Within r²SCAN, the (110) surface of NpTe (Fm-3m) (8.6 Å film) is found to have a WF of 3.23 eV. Within r²SCAN+SOC, the (10-10) surface plane of Ti-Ir-In compound Ti3Ir2In3 (No. 189) (6.3 Å thick layer) is found to have a WF of 4.32 eV. Within HSE, the (010) surface plane of Sr2CaGa2Ge2 (strontium calcium gallium germanide) (No. 71) (11.6 Å thick layer) is found to have a WF of 3.41 eV. The (101) surface plane of Zr-Nb-Ga compound Zr4NbGa3 (No. 140) (7.0 Å thick layer) was studied in r²SCAN, where its WF equals 3.72 eV. The (10-10) surface of BaMgAu2Zn2 (P-3m1) (7.8 Å film) was studied in HSE, where its WF equals 2.77 eV. The (010) surface plane of W2MoVO8 (tungsten molybdenum vanadium oxide) (No. 65) (3.4 Å thick layer) was studied in GGA-PBEsol, where its WF equals 4.92 eV. Within LDA, the (100) surface plane of UAsS (No. 139) (5.7 Å thick layer) is found to have a WF of 4.31 eV. The (001) surface of MgHf2S4 (C2/m) (16.4 Å film) was studied in r²SCAN+rVV10, where its WF equals 5.14 eV.